Computed values

compound & symmetry & system & method & remark & result \\
\hline
4H-SiC & P63mc & Hg on Si's site, 4H polytype, charge -1, spin 1/2, on the hexagonal site of Si, about C1 symmetry, nucleus: Si with 4 C at 1.85 to 1.90 Å, 5.01 Å from the atom with the most spin & DD-PBE0 on HSE06 geometries & rough, as it's sensitive to the k-mesh; the isotropic part lacks core polarization & ²⁹Si isotropic hyperfine coupling constant 14.2 MHz; axial spin-dipolar term b of the ²⁹Si A-tensor (A∥ = a$_{iso}$ + 2b) -1.47 MHz \\
fluorinated α-Al$_2$O$_3$(0001) with 15.3×10¹⁴ F/cm² & - & ligand transfer F* + TiCl4 → Cl* + TiFCl3, which hands Cl to a top Al atom (originally bonded to 3 O and 3 F; already with 2 Cl in place of as many F), 1.37 nm² slab cell & rev-vdW-DF2//r²SCAN+rVV10 & not checked against measurements; a state may be metastable & energy of reaction from isolated reactants to desorbed products, with the surface in its most stable structure found 1.15 eV \\
amorphous In-Ga-Zn oxide (In:Ga:Zn = 1:2:1) & - & Zn atom (bonded to 5 O at 1.88 to 2.36 Å), defect-free, quenched sample 7 & LAK on r²SCAN geometries & such values missed their lab check; a learned potential made the glass & ⁶⁷Zn NQCC (C_Q) -22.5 MHz \\
AlSb & No. 216 & Ga substituting for Al at the Al core of a 30° Shockley partial, Burgers vector 1/6⟨112⟩, line along ⟨110⟩, glide plane (111), core structure: glide set, with its core atoms paired along the line, one defect per 17.5 Å of line & HSE06 on r²SCAN geometries & not checked against measurements & lowest-formation-energy charge state in the dislocation core, E$_F$ at midgap 0.00 e; equilibrium charge state q in the bulk for E$_F$ = E$_{VBM}$ + E$_g$/2 0.00 e \\
reaction Ru(CH3)Cp(CO)2* → Ru(cyclo[CCHCHCHCH])(CH3)(CO)2* + H* on Ru(0001) precovered with 1.9 (Cp) per nm² & - & slab cell with a surface area of 1.59 nm² & r²SCAN+rVV10//rev-vdW-DF2 & the same calculation in rev-vdW-DF2 missed its lab check on clean surfaces' barriers; the clean surface's value is doubtful & coverage-induced shift of the transition-state energy from its clean-surface value, both relative to the gas phase 0.06 eV \\
C & Fd-3m & N on C's site next to Si on C's site, charge -1, Cs symmetry, local vibrational mode: the highest of 2 & r2SCAN & - & harmonic ¹⁴N → ¹⁵N isotope shift for the defect N atom -22.1 1/cm \\
Os$_2$Al$_3$ & No. 139 & freestanding 0.66-nm-thick (110)-oriented thin film, 3 atomic layers thick, [1$\bar{1}$0] transport direction, T = 300 K & PBEsol + non-self-consistent spin-orbit coupling on rescaled r²SCAN geometries & not checked against measurements & ballistic-limit G/W (chemical potential shift Δμ = -0.2 eV) 5.22 G₀/nm; ballistic-limit G/W (chemical potential shift Δμ = -0.1 eV) 4.98 G₀/nm; ballistic-limit G/W (chemical potential shift Δμ = +0.1 eV) 5.16 G₀/nm; ballistic-limit G/W (chemical potential shift Δμ = +0.2 eV) 4.22 G₀/nm \\
amorphous Ga-Zn oxide (Ga:Zn = 1:5) & - & 10 non-hydroxyl O atoms (those within 4 Å of the defect) at interstitial H (charge -1; as a hydroxyl; nearest metals Ga at 2.3 Å, Zn at 2.6 Å, Zn at 2.7 Å, Ga at 2.7 Å and Ga at 3.4 Å) & r2SCAN & not checked against measurements; a learned potential made the glass; metals trap two of the electrons, and in HSE06 such forms are almost never as stable as charge +1; without the cell's charged background, about 0.2 eV higher per unit of positive charge & average initial-state O 1s BE shift vs. the same atoms in the defect-free cell -0.10 eV \\
zinc-blende InP & - & O-on-P substitution neighboring a Be-on-In substitution, lowest-energy structure taken separately for each charge & HSE06 & - & transition level ε(2+/0) measured from the VBM 0.28 eV; pressure coefficient of the (+2/0) transition level relative to the valence band maximum -149 meV/GPa; pressure derivative of the (+2/0) level depth below the conduction-band minimum 238 meV/GPa \\
monoclinic P21/c ZrO$_2$ with 3.12% cation-site Zn doping and 1.56% of O sites vacant for charge compensation & - & film constrained in plane to the (111) net of the polar phase, biaxially strained by +2%, own lowest-energy orientation, alloy modeled by one Zr$_{31}$ZnO$_{63}$ SQS & PBEsol & not checked against measurements & relative energy with respect to the ferroelectric Pca2_1 film -19.3 meV per formula unit \\
SiCl$_4$ adsorbed on the Br-precovered Si-terminated C54-TiSi$_2$(111) surface (8.8 Br/nm²) & - & slab cell with a surface area of 1.36 nm² & optB88-vdW//rev-vdW-DF2 & the same calculation in rev-vdW-DF2 missed its lab check on clean surfaces; the surface itself rearranges; the layer has a lower arrangement that the search missed; may include a further rebuilding of the surface; the layer is metastable & E$_{ad}$ (negative = bound) -0.55 eV; change in E$_{ads}$ with respect to the pristine surface (positive = less strongly bound) -0.06 eV \\
sphalerite (ZnS) & - & Na-on-Zn substitution neighboring an Al-on-Zn substitution, defect charge of 0 & r2SCAN & - & ⟨q$_{Bader}$⟩ over 4 Zn atoms at 5.1 Å from the defect centre 0.94 e; ⟨q$_{Bader}$⟩ over 2 Zn atoms at 5.8 Å from the defect centre 0.94 e \\
CH$_3$ on the Si-terminated CoSi$_2$(111) surface with a precoverage of 4.0 Cp per nm² & - & slab cell with a surface area of 1.49 nm² & rev-vdW-DF2 & the layer has a lower arrangement that the search missed & closest C(ads)–Si(surf) contact 1.91 angstrom; closest C(ads)–Co(surf) contact 2.30 angstrom; closest H(ads)–Co(surf) contact 1.80 angstrom; d$_{max}$(C-H) within the adsorbate 1.16 angstrom \\
MoSi2 & I4/mmm & interstitial Rh & r2SCAN & - & QTAIM atomic charge q(Rh) -2.70 e; atomic magnetic moment of rhodium 0 μ_B; relaxation volume 25.6 Å3; closest Rh-Si contact 2.14 angstrom; closest Rh-Mo contact 2.66 angstrom \\
the aqueous cleavage of the Si-O bond of Si(OH)3-OB(OH)3⁻ (a cluster model of borosilicate glass) by HO2⁻ (keeping its O-O bond) & - & 3 further explicit waters, etchant at 1 mol/L, associative path & ωB97M-V/C-PCM//B3LYP-D4 & this method missed its lab check; continuum solvation is poor at so high a charge & Gibbs free energy barrier at 25 °C (largest rise from the reactants or any preceding minimum) 60.5 kJ/mol; log10 of the reaction rate per bond in 1/s from the Eyring equation at 25 °C with 1 M etchant 2.2 \\
amorphous oxide of In and Ga in the atomic ratio 1:2 & - & O atom (bonded to 3 In and 1 Ga; 3.71 Å from the defect) at interstitial H (charge -1; as a hydroxyl; nearest metals Ga at 2.3 Å, Ga at 2.5 Å, In at 2.5 Å, Ga at 2.9 Å and In at 3.0 Å) & r2SCAN & not checked against measurements; a learned potential made the glass; metals trap two of the electrons, and in HSE06 such forms are almost never as stable as charge +1; includes a lasting rearrangement of the glass; without the cell's charged background, about 0.2 eV higher per unit of positive charge; with the core hole its sign may differ & O 1s XPS binding energy shift (initial-state approximation) referenced to the mean of all O sites in the defect-free film -0.06 eV; initial-state chemical shift of the O 1s XPS binding energy from the same atom's defect-free value 0.16 eV \\
gas-phase ligand exchange MoHCp(CO)3 + Al(CH3)3 → Mo(CH3)Cp(CO)3 + AlH(CH3)2 & - & - & ωB97X-D3(BJ) & - & length of the first reactant's molybdenum–hydrogen bond undergoing reaction 1.70 angstrom; Mayer bond order of the reacting Mo-H bond in the first reactant 0.72; Hirshfeld charge of Mo in the first reactant 0.30 e; bond distance d(Al–C) (reactant 2, reacting bond) 1.96 angstrom; Mayer bond order (MBO) of the reactive Al–C bond in the second reactant 1.05; Al Hirshfeld charge (reactant 2) 0.59 e \\
a Si dangling bond (backed by three Si) near the interface of HfSiO4 on Si(001) & - & 0.6 Å into the Si from interface 1, the upper (001) face of Si against HfSiO4, total charge +1, reaction: Si-H + H on an anion → bare Si + H2 & r2SCAN & one path at one site in one model; the H2 is bound to the site; the reactants have a lower arrangement; only H's modes are counted, with one too many at the saddle; the same calculation in HSE06 missed its lab check & ZPE correction to E$_a$,fwd with ordinary hydrogen (protium) -0.116 eV; ZPE(TS) − ZPE(initial state), D isotope -0.082 eV; ΔZPE of the reverse barrier with hydrogen -0.019 eV; ΔE$_{ZPE}$,rev (D) -0.014 eV; change in reaction energy due to zero-point energy, for hydrogen -0.097 eV; difference in zero-point energy between products and reactants, with deuterium -0.069 eV \\
Ga-N bond breaking by HCl(aq) in GaN modeled as a Ga(OH)$_2$(H$_2$O)-NHGa(OH)$_2$(H$_2$O) cluster & - & route starting with metal binding of the new group, in 1 M pre-associated etchant with 3 extra explicit solvent waters & r²SCAN-D4/SMD//B3LYP-D4 & this method missed its lab check; includes the metal's uptake of water; the metal may hold too few waters; forms with a further bridge, which can be much lower, were left out & reactant-complex free energy at 25 °C, referenced to the free reactants -35.2 kJ/mol \\
SiO2 on the polar faces of 4H-SiC (model 4) & - & C atom (bonded to 1 C at 1.64 Å and 3 Si at 1.91 to 1.94 Å; 1.5 Å from the defect's centre; 1.3 Å into the 4H-SiC from the interface at the Si face (0001) of 4H-SiC) at a regular C-C bond with added NH (charge 0; 0.1 Å into the 4H-SiC from the interface at the Si face (0001) of 4H-SiC) in a stack & HSE06 & one small model of the interface; a bond of the stack has broken; the named bond stays whole, and another breaks & ground-state intrinsic atomic orbital (IAO) charge on the carbon atom -0.80 e \\
reduced-density amorphous InGaZnO$_4$ (ρ = 5.24 g cm⁻³) & - & O atom (bonded to 2 In and 2 Zn; 3.36 Å from the defect) at an O vacancy with one H 2.5 Å away (charge -1; as H on metal; the missing O was bonded to 2 In and 2 Zn; the metals nearest to the vacant site are In at 1.7 Å, Zn at 1.8 Å, In at 2.1 Å, Zn at 2.3 Å and Ga at 3.4 Å) & r2SCAN & not checked against measurements; a learned potential made the glass; it may ionize in a larger cell; metals trap two of the electrons, and in HSE06 such forms are almost never as stable as charge +1; without the cell's charged background, about 0.2 eV higher per unit of positive charge; with the core hole its sign may differ & O 1s XPS binding energy shift (initial-state approximation) referenced to the mean of all O sites in the defect-free film -0.41 eV; initial-state chemical shift of the O 1s XPS binding energy from the same atom's defect-free value -0.12 eV \\
w-AlN & - & Co-on-Al substitution, charge -1, spin 3/2, about C3v symmetry, nucleus: Co with 4 N at 2.02 to 2.03 Å, part of the defect and with the most spin & HSE06 & transition-metal guests' couplings missed their lab check; the orbital term is left out, and may be large & principal component of A(⁵⁹Co) with the smallest absolute value -112 MHz; ⁵⁹Co principal A value (middle by magnitude) -112 MHz; ⁵⁹Co principal hyperfine coupling constant of largest magnitude -124 MHz; cobalt-59 Fermi contact coupling due to core polarisation -217 MHz \\
In-Ga-Zn oxide (amorphous, 2:1:2 metal atomic ratio) & - & O atom (bonded to 2 In and 1 Zn; 1.73 Å from the defect) at interstitial H (charge -1; as a hydroxyl; nearest metals Zn at 2.5 Å, In at 2.8 Å, In at 3.0 Å, In at 3.1 Å and Zn at 3.2 Å) & r2SCAN & such values missed their lab check; a learned potential made the glass; metals trap two of the electrons, and in HSE06 such forms are almost never as stable as charge +1 & C_Q(¹⁷O) 2.99 MHz; electric field gradient asymmetry parameter 0.79 \\
AlH(CH$_3$)$_2$(g) + CH$_3$CH(CH$_3$)OH(g) → AlH(CH$_3$CH(CH$_3$)O)(CH$_3$)(g) + CH$_4$(g) & - & - & PBE0-D3(BJ)//ωB97X-D3(BJ) & - & enthalpy of reaction at 298 K -140.2 kJ/mol \\